crystal	case	theory	Al IAO atomic charge [e]	q_IAO(gly) [e]	IAO charge per coordinated H2O (avg.) [e]	charge of the most positive hydrogen atom in the intrinsic atomic orbital basis [e]
[Al(C2H4NO2)(H2O)4]2+ in water	octahedral, singlet, ligand bound by 1 amine N and 1 carboxyl O; ligand, in any protonation state: glycinate	ωB97M-V/SMD//B3LYP-D4 with no outer waters	1.53	-0.43	0.23	0.460